- LiLuSeTe (P3m1): PET-MAD-S 1.6 (machine-learned potential) bulk modulus B 38 GPa
- CdSiN$_2$ (I-42d): r2SCAN bulk modulus B 193 GPa
- BePbSn$_2$Te$_4$ (beryllium lead tin telluride) (P2/m): PBEsol bulk modulus B 49 GPa
- Ga6N2Sb3As (P1): PET-OMAD-S (machine-learned potential) bulk modulus B 71 GPa
- Ni2VPO7 (Cm): MACE-MPA-0 (machine-learned potential) bulk modulus B 128 GPa
- Co$_4$P$_4$SeS$_3$ (R3): PBEsol bulk modulus B 172 GPa
- HgZn$_3$Se$_2$Te$_2$ (P3m1): PET-MAD-S 1.6 (machine-learned potential) bulk modulus B 49 GPa
- Ti-Ni-Al compound Ti$_2$Ni$_3$Al (P4/mmm): r2SCAN bulk modulus B 170 GPa
- Ga3Al2Bi5 (C2): PET-OMat-S (machine-learned potential) bulk modulus B 36 GPa
- Zr$_2$TiMoN$_4$ (zirconium titanium molybdenum nitride) (I4/mmm): PBEsol bulk modulus B 292 GPa
- In$_2$ZrF$_6$ (indium zirconium fluoride) (P-3m1): rVV10 bulk modulus B 21 GPa
- Nb-Ti-Ru compound NbTi$_2$Ru$_3$ (P4/mmm): HSE06 bulk modulus B 250 GPa
- Mg-Y-Sc compound Mg$_2$Y$_3$Sc (P4/mmm): HSE06 bulk modulus B 43 GPa
- Zn$_3$STe$_2$ (Imm2): PET-OMAD-S (machine-learned potential) bulk modulus B 55 GPa
- NiZnTe (F-43m): MACE-MPA-0 (machine-learned potential) bulk modulus B 79 GPa
- monoclinic Bi3AlGa3As (Pm): MACE-MPA-0 (machine-learned potential) bulk modulus B 45 GPa
- Ca$_6$SnO$_8$ (calcium tin oxide) (Fm-3m): LDA bulk modulus B 118 GPa
- Pt-In compound Pt$_3$In$_4$ (Cmmm): PET-OMAD-S (machine-learned potential) bulk modulus B 121 GPa
- CdHg$_4$S$_2$Se$_3$ (Imm2): PBEsol bulk modulus B 55 GPa
- HfTi4VN6 (P3m1): PET-OMat-S (machine-learned potential) bulk modulus B 261 GPa
- VTiCN (P2/m): PET-OMat-S (machine-learned potential) bulk modulus B 279 GPa
- Y-Au compound YAu$_5$ (P-62m): PBEsol bulk modulus B 137 GPa
- Nb-Ta-Al compound NbTaAl (Imma): PBEsol bulk modulus B 171 GPa
- Ca$_2$Zn$_2$SiGa (P-6m2): PBEsol bulk modulus B 55 GPa